Crystal  Space group  Theory  Result
AcOsSi2  P21/m  r2SCAN  Vzz(Ac) -4.03 ×10²¹ V/m²; η of the EFG at Ac 0.78
monoclinic Hf2 Si4 Ta3  P2_1/c  r2SCAN  Vzz(Hf) 6.89 ×10²¹ V/m²; η of the EFG at Hf 0.50; absolute value of eQV_zz/h at the hafnium nucleus 561 MHz; highest NQR transition frequency for Hf 117 MHz